DFT results

the gas-phase dissociation LaEt2(OH)⁻ → LaEt2⁻ (rearranged) + OH; ωB97M-V//ωB97X-D3(BJ) (remark: not checked against measurements); 0 K dissociation energy 5.08 eV
the gas-phase dissociation Pt(CO)2(thf)⁺ → Pt(CO)2 + THF⁺, thf: tetrahydrofuran; ωB97M-V//ωB97X-D3(BJ) (remark: not checked against measurements); 0 K dissociation energy 2.26 eV
the gas-phase dissociation V(SiMe3)Cl3⁻ → V(SiMe3)Cl2 + Cl⁻; ωB97M-V//ωB97X-D3(BJ) (remark: not checked against measurements); 0 K dissociation energy 3.19 eV
HfCl2⁻ + NH3 dissociation channel of gas-phase HfCl2(NH3)⁻ (a loose complex of fragments); ωB97M-V//ωB97X-D3(BJ) (remark: not checked against measurements); 0 K dissociation energy 0.19 eV
the gas-phase dissociation SbH(tBu)2⁺ → SbH(tBu)⁺ (rearranged) + tBu; ωB97M-V//ωB97X-D3(BJ) (remark: not checked against measurements); 0 K dissociation energy 2.02 eV
gas-phase dissociation TiCl3(hmds)⁻ → TiCl3⁻ + hmds, hmds: bis(trimethylsilyl)amido; ωB97M-V//ωB97X-D3(BJ) (remark: not checked against measurements); 0 K dissociation energy 4.00 eV
gas-phase dissociation Mo(CO)5(py)⁺ → Mo(CO)4(py)⁺ + CO, py: pyridine; ωB97M-V//ωB97X-D3(BJ) (remark: not checked against measurements; far from the other functionals); 0 K dissociation energy 1.36 eV
neutral loss of H from rearranged gaseous NiPr2⁺ yielding the fragment ion (CH3)2CHNC(CH3)2⁺, parent molecule: diisopropylaminyl radical; ωB97M-V//ωB97X-D3(BJ) (remark: not checked against measurements); 0 K dissociation energy 4.71 eV
gas-phase dissociation MoCl5(hmds)⁺ (rearranged) → MoCl4(hmds) + Cl⁺, hmds: bis(trimethylsilyl)amido; ωB97M-V//ωB97X-D3(BJ) (remark: not checked against measurements; the ion is at best metastable); 0 K dissociation energy 6.02 eV
gas-phase dissociation Zr(NMe2)3(SMe)⁻ → Zr(NMe2)3⁻ + SMe; ωB97M-V//ωB97X-D3(BJ) (remark: not checked against measurements); 0 K dissociation energy 3.80 eV
the gas-phase dissociation Cu(Me-amd)2⁻ (rearranged) → Cu(Me-amd)⁻ (rearranged) + Me-amd, Me-amd: N,N'-dimethylacetamidinato; ωB97M-V//ωB97X-D3(BJ) (remark: not checked against measurements; the double hybrid and the other functionals disagree); 0 K dissociation energy 3.88 eV
the gas-phase dissociation GaCl2(hfac)⁻ → GaCl2 + hfac⁻, hfac: hexafluoroacetylacetonato; ωB97M-V//ωB97X-D3(BJ) (remark: not checked against measurements); 0 K dissociation energy 3.11 eV
the gas-phase dissociation PCl2(hmds)⁺ → PCl2 + hmds⁺ (rearranged), hmds: bis(trimethylsilyl)amido; ωB97M-V//ωB97X-D3(BJ) (remark: not checked against measurements); 0 K dissociation energy 1.07 eV
gas-phase dissociation Zr(OMe)4(PH3)⁻ → Zr(OMe)3(PH3)⁻ (as loosely held pieces) + OCH3; ωB97M-V//ωB97X-D3(BJ) (remark: not checked against measurements; the ion is at best metastable); 0 K dissociation energy 4.03 eV
the gas-phase dissociation Co(CO)2(NO)(SMe2)⁻ (in loosely held pieces) → Co(CO)2(NO)⁻ + Me2S; ωB97M-V//ωB97X-D3(BJ) (remark: not checked against measurements; spin-contaminated); 0 K dissociation energy 0.29 eV
gas-phase dissociation BMe2(Me-amd)⁻ → BMe2⁻ + Me-amd, Me-amd: N,N'-dimethylacetamidinato; ωB97M-V//ωB97X-D3(BJ) (remark: not checked against measurements; the ion is at best metastable; a dipole-bound anion wouldn't show in this basis); 0 K dissociation energy 4.38 eV
gas-phase dissociation Pt(CO)3(NMe3)⁻ (in loosely held pieces) → Pt(CO)2(NMe3)⁻ (as loosely held pieces) + CO; ωB97M-V//ωB97X-D3(BJ) (remark: not checked against measurements); 0 K dissociation energy 1.17 eV
the gas-phase dissociation BCl2(SMe)⁺ → BCl2 + SMe⁺ (rearranged); ωB97M-V//ωB97X-D3(BJ) (remark: not checked against measurements); 0 K dissociation energy 2.79 eV
gas-phase dissociation SbCl3(py)⁻ (in loosely held pieces) → SbCl2(py) + Cl⁻, py: pyridine; ωB97M-V//ωB97X-D3(BJ) (remark: not checked against measurements); 0 K dissociation energy 1.55 eV
the gas-phase dissociation Co(EtCp)(OH)⁻ → Co(OH) + EtCp⁻; ωB97M-V//ωB97X-D3(BJ) (remark: not checked against measurements; spin-contaminated); 0 K dissociation energy 2.71 eV
gas-phase dissociation BH(tBu)2⁻ → B(tBu)2 + H⁻; ωB97M-V//ωB97X-D3(BJ) (remark: not checked against measurements; more diffuse functions might bind the anion more; the ion is at best metastable); 0 K dissociation energy 3.35 eV
gas-phase dissociation SeCl(NEt2)⁻ (in loosely held pieces) → SeCl + NEt2⁻; ωB97M-V//ωB97X-D3(BJ) (remark: not checked against measurements); 0 K dissociation energy 3.37 eV
gas-phase dissociation Sb(SiMe3)Cl2⁻ → SbCl2 + SiMe3⁻; ωB97M-V//ωB97X-D3(BJ) (remark: not checked against measurements); 0 K dissociation energy 3.46 eV
gas-phase dissociation PdCpH⁺ (rearranged) → PdCp⁺ + H; ωB97M-V//ωB97X-D3(BJ) (remark: not checked against measurements); 0 K dissociation energy 2.99 eV
the gas-phase dissociation Y(OH)(OiPr)2⁻ → Y(OH)(OiPr)⁻ + OiPr; ωB97M-V//ωB97X-D3(BJ) (remark: not checked against measurements); 0 K dissociation energy 4.41 eV
gas-phase dissociation S(NHMe)(NEtMe)⁻ (in loosely held pieces) → S(NHMe)⁻ + NEtMe; ωB97M-V//ωB97X-D3(BJ) (remark: not checked against measurements; the ion is at best metastable); 0 K dissociation energy 0.48 eV
gas-phase dissociation MnCp(CO)2(N2)⁻ (in loosely held pieces) → MnCp(CO)(N2)⁻ + CO; ωB97M-V//ωB97X-D3(BJ) (remark: not checked against measurements; the double hybrid and the other functionals disagree; spin-contaminated); 0 K dissociation energy 1.34 eV
gas-phase dissociation ZnMe(dmae)⁺ (rearranged) → ZnMe + dmae⁺ (rearranged), dmae: 2-dimethylaminoethoxo; ωB97M-V//ωB97X-D3(BJ) (remark: not checked against measurements); 0 K dissociation energy 1.21 eV
gas-phase dissociation VCl3(OSiMe3)⁺ → VCl3 + OSiMe3⁺ (rearranged); ωB97M-V//ωB97X-D3(BJ) (remark: not checked against measurements); 0 K dissociation energy 1.31 eV
gas-phase dissociation SbMe2Ph⁺ → SbMe2 + Ph⁺; ωB97M-V//ωB97X-D3(BJ) (remark: not checked against measurements); 0 K dissociation energy 3.36 eV
the gas-phase dissociation Zr(NHMe)(NMe2)3⁺ → Zr(NMe2)3⁺ + NHMe; ωB97M-V//ωB97X-D3(BJ) (remark: not checked against measurements); 0 K dissociation energy 2.36 eV
gas-phase dissociation Cu(nacnac)(N2)⁺ → Cu(nacnac) + N2⁺, nacnac: N,N'-dimethyl-2,4-pentanediiminato; ωB97M-V//ωB97X-D3(BJ) (remark: not checked against measurements); 0 K dissociation energy 9.93 eV